{"compound": "PbClBr", "space_group": "#62", "method": "HSE06 hybrid DFT", "computed E_gap [eV]": 4.36}
{"compound": "SrNi2F6", "space_group": "C2/m", "method": "r2SCAN+rVV10", "largest atomic spin magnetic moment [μB]": 1.757}